Computed values

monoclinic hafnium oxide, S_O-C_O pair, charge +4, at a 3-fold site of O, C1 symmetry, local vibrational mode: the highest of 3, mainly a stretch of O-C by DFT (r2SCAN) => share of the mode's kinetic energy (on the defect's C) 0.61, share of the mode's kinetic energy (on an O 1.30 Å from the defect's C) 0.35, share of the mode's kinetic energy (on an O 1.34 Å from the defect's C) 0.03
amorphous In-Ga-Zn oxide (In:Ga:Zn = 1:3:2), O atom (neighbours Ga at 1.80 Å (which has 4 O), Ga at 1.83 Å (4 O), Ga at 2.34 Å (5 O); 2.99 Å from the defect) at an O vacancy (charge +2; the missing O was bonded to 1 Ga and 2 Zn; nearest metals Zn at 2.4 Å, Zn at 2.6 Å, Ga at 2.8 Å, Ga at 3.4 Å and Ga at 3.4 Å), 1 eV broadening, energy scale calibrated to ZnO's measured peak by r2SCAN with a full core hole (remark: not checked against measurements; a learned potential made the glass) => peak cross-section of the O K-edge absorption (1st of 4 peaks) 0.92 Mb, peak cross-section of the O K-edge absorption (2nd of 4 peaks) 0.83 Mb, peak cross-section of the O K-edge absorption (3rd of 4 peaks) 0.74 Mb, peak cross-section of the O K-edge absorption (4th of 4 peaks) 0.42 Mb